Calculated properties

crystal & functional & shortest bond from adsorbate Ru to surface Si [Å] & shortest bond from adsorbate Ru to surface Ru [Å] & shortest bond from adsorbate Cl to surface Ru [Å] & Ru-Cl bond length within the adsorbate [Å] \\
\hline
RuCl2 adsorbed at the Ru/Si-terminated (110) face of CsCl-type RuSi & rev-vdW-DF2 & 2.29 & 2.81 & 2.48 & 2.31 \\